Calculated properties

DFT (PBEsol) run on Nb₃V₂N₅ (I4/mmm), -1% equibiaxial strain in (001) finished: density of states within about 0.2 eV of the Fermi level = 0.656 states/eV per atom, spin polarisation near the Fermi level = 19.19 %, largest spin moment on one atom = 0.734 μB, energy relative to the unstrained cell = 4.416 meV/atom, mean in-plane stress, positive in tension = -7.199 GPa